Calculated properties

Task: estimate the r2SCAN meta-GGA result for Ni₃Zn₃Ge (No. 166).
Answer: 450 nm reflectance 39 %, 550 nm reflectance 59 %, 633 nm reflectance 60 % and 650 nm reflectance 61 %

Task: estimate the r2SCAN meta-GGA result for Y₃Mg₃Pd₂Al (No. 189).
Answer: 450 nm reflectance 54 %, 550 nm reflectance 64 %, 633 nm reflectance 62 % and 650 nm reflectance 61 %

Q: What does r2SCAN meta-GGA give for LaRhIrSnP (P4/nmm)?
A: The 450 nm reflectance is 44 %, the 550 nm reflectance is 43 %, the 633 nm reflectance is 48 % and the 650 nm reflectance is 49 %.

Q: What does r2SCAN meta-GGA give for LaIr₄In₂Ge₄ (No. 121)?
A: The 450 nm reflectance is 47 %, the 550 nm reflectance is 49 %, the 633 nm reflectance is 43 % and the 650 nm reflectance is 42 %.

Q: What does r2SCAN meta-GGA give for YNiGa (No. 62)?
A: The 450 nm reflectance is 45 %, the 550 nm reflectance is 52 %, the 633 nm reflectance is 57 % and the 650 nm reflectance is 57 %.

Q: What does r2SCAN meta-GGA give for Sr₂PtGe₃ (No. 69)?
A: The 450 nm reflectance is 41 %, the 550 nm reflectance is 42 %, the 633 nm reflectance is 38 % and the 650 nm reflectance is 38 %.

Q: What does r2SCAN meta-GGA give for YSc₃Ni₂ (No. 26)?
A: The 450 nm reflectance is 49 %, the 550 nm reflectance is 49 %, the 633 nm reflectance is 53 % and the 650 nm reflectance is 53 %.

Task: estimate the r2SCAN meta-GGA result for Sr₂IrCu₃Sn₄ (No. 115).
Answer: 450 nm reflectance 44 %, 550 nm reflectance 49 %, 633 nm reflectance 63 % and 650 nm reflectance 65 %